First-principles data

1. initially clean asymmetric-dimer Ge(100)-p(2×2) with Br added to a coverage of 4.7 × 10¹⁴ atoms/cm², recoil ejection of Br from the surface, one trajectory with 3.774 eV imparted along the outward normal to the topmost atom, Br, held to the surface by 1 Br-Ge bond, 1.28 nm² surface cell at 0 K: r²SCAN molecular dynamics net upward shift of the bromine atom 17.5 fs into the trajectory 0.51 Å, net upward shift of the bromine atom 39.27 fs into the trajectory 1.04 Å, net upward shift of the bromine atom 66.81 fs into the trajectory 1.56 Å, net upward shift of the bromine atom 101.7 fs into the trajectory 2.08 Å, net upward shift of the bromine atom 137.7 fs into the trajectory 2.52 Å